a freestanding (011)-oriented Hf0.5Zr0.5O2 thin film 8 cation layers thick, cut from the ferroelectric orthorhombic Pca2_1 phase (spontaneous polarization along c, Hf/Zr/Hf/Zr plane sequence, 4 H2O/37 Å² adsorbed on each face, 1 H⁺/37 Å² shifted from the + face to the − face) was studied in r2SCAN+rVV10 (remark: not checked against measurements), where its mean Bader charge of H2O bound to no cations (at the polarization's positive face) equals 0.00 e, its average length of the bond from H2O to its 1 coordinating metal ion at the positive polar termination equals 2.15 angstrom and its average Bader charge of H2O coordinated to 1 cation on the positively polarized surface equals 0.01 e.
an m-HfO2 (100) slab in vacuum (P21/c, 6 cation layers) (3 H2O adsorbed on each surface per 27 Å² cell) was studied in r2SCAN+rVV10 (remark: not checked against measurements; some molecules are loosely bound and turn easily; sensitive to the arrangement of H), where its mean Bader charge of H2O bound to no cations (at the face with the higher vacuum level) equals 0.02 e.
a freestanding (101)-oriented ZrO2 thin film 8 cation layers thick, cut from the ferroelectric orthorhombic Pca2_1 phase (polar c axis, coverage of 4 H2O per 37 Å² on each face) was studied in r2SCAN+rVV10 (remark: not checked against measurements; it may have no barrier to the lower form; only metastable), where its mean Bader charge of H2O bound to no cations (at the polarization's negative face) equals 0.00 e, its mean bond distance to the cation for 1-coordinate H2O on the negatively polarised face equals 2.27 angstrom and its average Bader charge q_B of H2O attached to 1 cation on the negatively polarised face equals -0.02 e.
a free-standing (11-20) film of 10 cation layers cut from wurtzite (P63mc) ZnO (with 3 H2O taken up on each face per 29 Å² cell) was studied in r2SCAN+rVV10 (remark: not checked against measurements), where its avg. Bader charge of surface H2O (no cation bonds) equals -0.03 e, its average M–H2O bond length for surface H2O coordinated to 1 cation equals 2.00 angstrom and its average Bader charge on surface H2O species coordinated to 1 metal atom equals 0.01 e.